When a free-standing 0.47 nm diameter [110] nanowire of Al3Ti [I4/mmm] (D022 structure, 6 atoms per repeat, as Al4Ti2) is calculated with PBEsol on rescaled r²SCAN geometries (remark: partly reconstructed from the ideal cut; another spin state competes), the Fermi-level density of states D(E$_F$) after broadening (E$_F$ lying in the energy gap) is 0.393 states/(eV atom).